First-principles data

PBE0-D3(BJ)/SMD//B3LYP-D4 run on cleavage of the Si–O bond in SiH3-OH by aqueous HF, extra explicit waters: 3, etchant: 1 M, mechanism: associative (remark: this method missed its lab check; in ωB97M-V/SMD it lies below a neighboring minimum, so is no barrier from that side) finished: Gibbs free energy of the first transition state (Si-F bond formation and 2 H transfers) relative to the separated reactants at 25 °C = 50.1 kJ/mol, ΔG(separated reactants → TS2) at 25 °C with 2 H transfers in TS2 = 47.2 kJ/mol
ωB97M-V/C-PCM//B3LYP-D4 run on oxidation by aqueous H2O2 of the Si–Si bond in silicon modeled as a Si(SiH3)(OH)2–SiH3 cluster, 1 M etchant, +3 explicit H2O, multi-step oxidation (remark: this method missed its lab check; in ωB97M-V/SMD it lies below a neighboring minimum, so is no barrier from that side) finished: ΔG at 25 °C from the separated reactants to the first transition state (Si–O bond formation with hydrogen transfer) = 70.9 kJ/mol